| Compound | Case | Theory | Remark | E_t − E_v (+3/+2), a-InGaZnO₄ [eV] | CTL (+3/+2) depth below the a-InGaZnO₄ CBM [eV] | E_t − E_v (+3/+2), a-SiO₂ [eV] | CTL (+3/+2) depth below the a-SiO₂ CBM [eV] |
|---|---|---|---|---|---|---|---|
| interstitial In near a-SiO₂ on a-InGaZnO₄, model 2 | 0.6 Å into the amorphous SiO2 from interface 1, bonded to 6 O at charge +3, bonded to 6 O at charge +1 | HSE06 | one site in one model; one charge is only metastable; includes a wider rearrangement of the stack; not converged with the cell's size; this method missed its lab check | 3.03 | -0.41 | 4.47 | 3.00 |